Computed values

Within rev-vdW-DF2, the reaction Rh(Cp)* + O* → Rh* + cyclo[CH(O)CHCHCHCH]* on Rh(111) (remark: the saddle is only one stage's, and another may be higher; DFT didn't follow the whole path) is found to have a Rh-C distance in the transition state (breaking bond) of 2.20 Å, a C-O distance in the transition state (forming bond) of 2.03 Å, a magnitude of the transition state's imaginary frequency (rigid slab) of 370 cm-1, a net Bader charge on the adsorbate in the transition state of -0.34 e and a zero-point correction to the forward barrier of -0.10 eV.